Calculated properties

am-In2O3, O atom (bonded to 3 In; 3.66 Å from the defect) at an O vacancy with one H 2.5 Å away (charge -1; as H on metal; the missing O was bonded to 3 In; the metals nearest to the vacant site are In at 1.7 Å, In at 2.0 Å, In at 2.5 Å, In at 3.3 Å and In at 4.0 Å); LAK on r2SCAN geometries (remark: such values missed their lab check; a learned potential made the glass; it may ionize in a larger cell; metals trap two of the electrons, and in HSE06 such forms are almost never as stable as charge +1); nuclear quadrupole coupling constant C_Q of ¹⁷O 4.00 MHz
HfN [Fm-3m, no. 225], V_Hf–P complex, P coordination: 1 N, incl. E_f(V_Hf) vs. elemental Hf, P source: P2 gas; RPBE on rescaled r2SCAN geometries (remark: not checked against measurements); energy of solution ΔE_sol (ZPE not included) 4.08 eV; zero-point-corrected dissolution energy (zero-point term from r²SCAN) 4.13 eV
wurtzite ZnO with Na on 16.7% of the cation sites and B on 16.7% of the cation sites, stress-free, one quasi-random Zn32Na8B8O48 cell; r2SCAN+rVV10 (remark: not checked against measurements); unit-cell parameter a 3.196 Å; c-axis lattice parameter 5.113 Å
zinc-blende GaSb [F-43m], Zn on Ga's site next to a vacancy of Sb, in its lowest form at each charge; DD-r2SCAN (remark: not checked against measurements); relaxation volume of the defect with charge 0 -16.0 Å3; minimum dE_f/dε over defect orientations for biaxial tensile strain in the (001) plane, charge state 0 32 meV/%; biaxial strain coefficient of the defect formation energy ((001) plane, tensile positive), highest value over all orientations, charge state 0 126 meV/%; strain derivative of the defect formation energy for uniaxial stress along [110] (tensile strain positive), charge state 0, minimum over defect orientations 7 meV/%; strain sensitivity of the defect formation energy under [110] uniaxial tensile stress, signed maximum over orientations (q = 0) 116 meV/%
gaseous SiMe2(OSiMe3), name: dimethyl(trimethylsiloxo)silicon; binary-encounter-Bethe (BEB) theory on G0W0 levels//ωB97X-D3(BJ) (remark: not checked against measurements); total electron ionization cross section at 50 eV 23.4 Å²; total electron ionization cross section at 70 eV 24.5 Å²; total electron ionization cross section at 100 eV 23.5 Å²; total electron ionization cross section at 200 eV 18.3 Å²; total electron ionization cross section at 500 eV 10.6 Å²; total electron ionization cross section at 1000 eV 6.36 Å²
SiH2(NHtBu)2 adsorbed on fluorinated bixbyite Y2O3(111), with 3.1 bridging F per nm², molecular adsorption, coverage 0.52 nm⁻²; r2SCAN+rVV10; energy cost of deforming the surface to its adsorbed geometry 0.46 eV; ΔE_def of the adsorbate 1.87 eV; interaction energy of the deformed adsorbate and surface -4.46 eV; adsorption energy contribution from nonlocal vdW correlation -0.72 eV
SiO2 on (111)-oriented Si, Si atom (bonded to 3 O at 1.61 to 1.63 Å and 1 Si at 2.48 Å; 1.2 Å from the defect's centre; 2.1 Å into the amorphous SiO2 from the interface) at an O vacancy (charge 0; 1.0 Å into the amorphous SiO2 from the interface) in a stack; HSE06 ΔSCF (remark: atoms' shifts narrowly missed their lab check; one small model of the interface; the frozen core made Si's shifts 12% too large in test molecules); Si 2p core-level shift (CLS) referenced to the same atom in the defect-free cell -0.71 eV
gaseous Co(CO)2(NO)(NH3), name: amminedicarbonyl(nitrosyl)cobalt; CCSD(T)//ωB97X-D3(BJ) (remark: not checked against measurements); VIE 7.36 eV; AIE 7.05 eV; EA_ad (anion is a loosely bound fragment complex) 0.92 eV; vertical electron detachment energy of the weakly bound anionic fragment complex 2.53 eV
reaction of WO2Cl2 with CH3SH to form WO2(CH3S)Cl and HCl in the gas phase; CCSD(T)//ωB97X-D3(BJ) (remark: the same calculation in ωB97M-V missed its lab check on activation energies; its basis overbinds saddles with such heavy atoms, so the barrier is probably too low); Δ‡H at 298 K (singlet PES, referenced to separated reactants) 50.3 kJ mol⁻¹
parallel CdI2 homobilayer with the stacking sequence AbC BcA, stacking listed bottom to top, anions in uppercase; optB86b-vdW (remark: not checked against measurements); VB edge position relative to E_vac on the upper side -6.357 eV; conduction band minimum relative to the top vacuum level -4.217 eV
alpha-Al2O3 [R-3c], Cl on O's site next to Zr on Al's site, charge 0, spin 1, about C1 symmetry, nucleus: O with 3 Al at 1.82 to 1.95 Å and 1 Zr at 2.31 Å, 2.31 Å from the atom with the most spin; hybrid DFT (HSE06) (remark: the ground state is unsure); oxygen-17 hyperfine interaction tensor eigenvalue closest to zero -7.07 MHz; intermediate-magnitude principal value of the ¹⁷O hyperfine tensor -7.14 MHz; ¹⁷O principal hyperfine coupling constant (largest in magnitude) -11.5 MHz; core contribution to the ¹⁷O Fermi contact term 0.51 MHz
hydroxylated hexagonal La2O3(0001) surface with 10.0 OH/nm², reaction O-TiCl3* + H2O → O-TiCl2(OH)* + HCl (co-reactant's ligand exchange; following O-H* + TiCl4 → O-TiCl3* + HCl; the grafted Ti is bonded to one O and two OH of the surface), lateral cell area of 1.20 nm²; RPBE//r2SCAN+rVV10 (remark: r2SCAN+rVV10 missed its lab check on barriers; the barrier may be largely the molecule's release from another site); energy barrier measured from the adsorbed state 0.89 eV; relative energy of the transition state (zero = separated reactants) 0.46 eV; barrier for the back reaction out of an intermediate 0.67 eV; ΔE‡_overall, largest rise from any state to a subsequent one, desorption step included 0.89 eV
RuO4 adsorbed on Ru(10-15) precovered with 14.8 H per nm², 1.35 nm² cell; RPBE//rev-vdW-DF2 (remark: the same calculation in rev-vdW-DF2 missed its lab check on clean surfaces; the layer rearranges into a higher form than its reference, and a lower one may exist; the layer has a lower arrangement that the search missed); E_ads (negative if bound) -2.18 eV
pristine In0.5Ga0.5As(110), etch step HF(g) → F (on 1 Ga) + H (on 1 As) (HF splitting its H-F bond, starting over Ga and As), 1.46 nm² slab model; r2SCAN+rVV10 (remark: not checked against measurements; the alloy is an ordered stand-in); energy of adsorption before reaction (negative = favourable) -0.59 eV; energy change on forming the product from the separated reactants -0.71 eV; lowest-energy-product ΔE for the same dissociation, from separated reactants, bonding may differ from the equation -0.93 eV
OH/H-terminated AlN(10-10) (OH on every top Al, H on every top N), etch step *NH + HF(g) → F (on 1 Al) + *NH-H (HF splitting its H-F bond), A = 0.93 nm² per surface cell; rev-vdW-DF2//r2SCAN+rVV10 (remark: not checked against measurements; the surface is metastable, as it has a lower form); energy barrier from the adsorbed state 1.81 eV; apparent activation barrier relative to the separated reactants 1.09 eV; reverse activation energy 0.14 eV
Al7GaN8 [Cm, no. 8], aluminum-site barium (Ba_Al), ordered-alloy cell, site 2a, N coordination number 4, mean interatomic distance to these N atoms 1.90 Å; hybrid DFT (HSE06) (remark: a lower state may be missing; the host's gap may be too narrow; not checked against measurements); E(+2/+1) - E_VBM 0.48 eV; E_CBM - E(+2/+1) 4.74 eV; E(+1/0) - E_VBM 0.74 eV; E_CBM - E(+1/0) 4.49 eV; E(0/−1) - E_VBM 1.57 eV; E_CBM - E(0/−1) 3.65 eV
Si–N bond cleavage in SiF3-NHSiH3 (silicon nitride cluster model) via acid hydrolysis with aqueous H3O⁺, plus 4 explicit H2O, etchant conc. 1 M, proceeding associatively; r2SCAN-D4/SMD//B3LYP-D4 (remark: this method missed its lab check; probably too high, as the hydronium must stay beside the bond); ΔG(separated reactants → reactant complex) at 25 °C 24.6 kJ mol⁻¹; free energy of the Si–O bond-forming transition state TS1 relative to the isolated reactants at 25 °C 37.0 kJ mol⁻¹; free energy of intermediate 1 (adduct) at 25 °C with respect to the separated reactants 29.5 kJ mol⁻¹; ΔG(TS2, 2 H transfers) vs. separated reactants at 25 °C 23.3 kJ mol⁻¹; Gibbs energy ΔG of the 2nd intermediate (addition complex) relative to the infinitely separated reactants at 25 °C -6.9 kJ mol⁻¹; ΔG of the product complex vs. separated reactants (25 °C) -44.7 kJ mol⁻¹
α-cristobalite SiO2(101) surface with 4.9 single silanol groups per nm², band of the skeletal bend at N bonded to two C and Si (mixed with the skeletal bend at Si bonded to two C, N and O; rock of CH3 bonded to C; one mode per cell) at the reacting site after the step O-H* + SiMe3(NEt2) → O-SiMe2(NEt2)* + CH4, A_cell = 1.6 nm²; rev-vdW-DF2 (remark: not checked against measurements; the product may have lower forms); surface-normal component of the infrared intensity per cell 38 km/mol
a-In–Ga–Zn–O with cation ratio In:Ga:Zn = 5:1:6, O atom (bonded to 2 In and 1 Ga; 3.75 Å from the defect) at an O vacancy with one H 3.3 Å away (charge -1; as H on metal; the missing O was bonded to 2 In and 2 Zn; the metals nearest to the vacant site are In at 1.6 Å, Zn at 1.8 Å, Zn at 2.0 Å, Zn at 2.3 Å and Zn at 3.6 Å); HSE06 on r2SCAN geometries (remark: such values missed their lab check; a learned potential made the glass; it may ionize in a larger cell; metals trap two of the electrons, and in HSE06 such forms are almost never as stable as charge +1); nuclear quadrupole coupling constant C_Q of ¹⁷O -5.81 MHz
hydrogenated a-SiC containing 42 atom % H (Si40C44H60 supercell), reaction Si-Si + CH3OH → Si-OCH3 + H-Si of one molecule with one Si-Si bond, at one 2.39 Å bond picked for a low transition state, with the attacked Si bonded to 2 C and 2 Si, and the leaving Si to 1 H, 2 C and 1 Si at angles of 98°, 116° and 116° to the bond, with the molecule beside it, before it reacts; r2SCAN+rVV10 (remark: the glass is a bond-switching model); net Bader charge of the silicon atom under attack 1.52 e; Bader charge of the leaving silicon 2.01 e; q_Bader(O of the molecule) -1.20 e; Bader charge q(H) of the transferred atom 0.61 e
fluorinated wurtzite ZnO(0001), with 5.6 bridging F per nm², recoil ejection of O from the surface, 8.959 eV O recoil perpendicular to and away from the surface, site 1.69 Å below the outermost atom, 4 O–Zn surface bonds, cell area 1.08 nm², 0 K, one run; r2SCAN molecular dynamics; net potential-energy increase ΔEp after 5.26 fs 0.72 eV; net potential-energy increase ΔEp after 10.82 fs 1.89 eV; net potential-energy increase ΔEp after 15.9 fs 3.14 eV; net potential-energy increase ΔEp after 23.02 fs 4.81 eV; net potential-energy increase ΔEp after 32.09 fs 6.25 eV; net potential-energy increase ΔEp after 43.14 fs 6.75 eV
rutile O2Ti, titanium-site osmium (Os_Ti), spin state with total moment 1 μB for defect charge +3 and 2 μB for defect charge +2; hybrid DFT (HSE06) (remark: depends on the cell's size); total mass-weighted distortion ΔQ (+3/+2) 1.66 amu^½ Å; maximum atomic displacement between charge states +3 and +2 0.07 Å
MoSi2 [I4/mmm, no. 139], unsupported (110) film with a thickness of 1.13 nm, made, 5 layers of atoms, upper face decorated with ordered chlorine adatoms at an areal density of 5.6 nm⁻²; RPBE on rescaled r2SCAN geometries; N(EF) per atom of the conductor 0.428 states/(eV atom)
Si, defect pair of a sulfur substitutional and a chlorine interstitial (S_Si–Cl_i), charge 0, Cs symmetry, atom: the defect's S, with 2 Si as neighbours; HSE06 at r2SCAN's lattice; highest local vibrational mode (LVM) frequency with only this atom allowed to move (64-site supercell, single-k-point sampling) 381 cm-1